First-principles data

Ta on Hf's site in monoclinic HfO2 (P21/c) (net spin 0 μB at charge +1 and 1 μB at charge 0) was studied in HISS (remark: such barriers missed their lab check, and real ones can be far lower), where its classical capture barrier from the configuration-coordinate curves (electron capture at charge +1) equals 0.09 eV and its Marcus capture barrier (electron capture at charge +1) equals 0.08 eV.